{"compound": "AgCu₃O₂", "space_group": "R3̄m", "method": "r2SCAN+rVV10", "bulk modulus [GPa]": 91}
{"compound": "Co2FeCd", "space_group": "P4/mmm", "method": "GGA-PBE", "V/N [Å³ per atom]": 13.3}
{"compound": "Mg₃Sb₂", "space_group": "P3̄m1", "system": "-1% biaxial strain in the (10-10) plane", "method": "GGA-PBEsol", "strain energy per atom [meV atom⁻¹]": 1.198, "direction-averaged in-plane stress σip (positive for tension) [GPa]": -0.754}
{"compound": "Ag₄Cr₃FeO₈", "space_group": "R3̄m", "method": "PBE+U", "enthalpy of formation [eV atom⁻¹]": -1.44}